First-principles data

Mg2Cd5Sb2Te4 (C2/c), (106) surface
functional: r2SCAN+rVV10
ionization energy: 5.1 eV

LaAgOSe (P4/nmm)
functional: r²SCAN
total magnetic moment per atom: 0.0 μB per atom

CoIr₂ (Immm, No. 71), (001) facet
functional: r²SCAN
workfunction: 4.7 eV

PbBO3 (R-3)
functional: r²SCAN
total magnetic moment per atom: 0.0 μB per atom

CsLa₄InTe₄ (R3̄m, No. 166)
functional: r2SCAN+rVV10
maximum magnetic moment on an individual atom: 0.15 Bohr magnetons
magnetization: 0.01 T
magnitude of the spin polarization at the Fermi level: 64 %
lowest energy among non-FM spin configurations, referenced to FM: 6 meV per magnetic atom

BiScS₃ (Pnma, No. 62)
functional: HSE06+D3
formation energy per atom: -1.3 eV per atom

Fe₈Ga (C2/m, No. 12), (332̄) facet
functional: r²SCAN
surface energy: 2.5 J/m²

Ni2VPb (Cmcm)
functional: r²SCAN
formation energy per atom: 0.0 eV per atom

NdMg₂SbO₆ (R3̄, No. 148)
functional: r²SCAN
mean atomic volume: 13 Å^3/atom

Ca2Y4NiGaGe4 (P21/m)
functional: r²SCAN
shear elastic modulus: 48 GPa
Young modulus: 117 GPa

NaTi₅O₄ (R3m, No. 160)
functional: r2SCAN+rVV10
bulk modulus K: 175 GPa

Ti2AgN (P-3m1), (0001) surface, slab: large
functional: RPBE
RPBE-calculated hydrogen adsorption energy ΔE_H*: 0.30 eV

Al₂GeO₅ (Pnma, No. 62)
functional: r²SCAN
calculated energy gap: 4.6 eV

FeW4(N3)23NF (P1), (101) surface
functional: r2SCAN+rVV10
remark: perhaps lowered by a distortion
surface energy: 0.2 J/m²

rutile NbO2 (P42/mnm), (100) surface
functional: the study of adsorption in BEEF-vdW (on RPBE's structures)
σ_BEEF-vdW(ΔE_ads(H)): 0.15 eV

YCu₃Al₂ (P6/mmm, No. 191)
functional: r²SCAN
calculated energy gap: 0.0 eV